Simulation summary

SrLaIr [No. 156], Va<sub>Ir</sub><sup>×</sup> defect, relative to the pure elements, supercell of 27 atoms / vdW-DF-cx (remark: doubtful: it includes the strain energy of another functional's geometry) / formation enthalpy 0.52 eV
Mg2IrSi2 [P4/mbm], neutral Si-on-Mg antisite, 40-atom cell, from the pure elements / DFT (PBEsol) / formation enthalpy 0.95 eV
Sr<sub>2</sub>NiCuSb<sub>2</sub> [No. 187], Va<sub>Ni</sub><sup>×</sup> defect, relative to the pure elements, supercell of 24 atoms / DFT-LDA (remark: doubtful: it includes the strain energy of another functional's geometry) / formation enthalpy 0.06 eV
CaLa<sub>2</sub>Pd<sub>2</sub> [No. 127], Va<sub>Ca</sub><sup>×</sup> defect, relative to the pure elements, supercell of 30 atoms / DFT (r2SCAN) / formation enthalpy 1.10 eV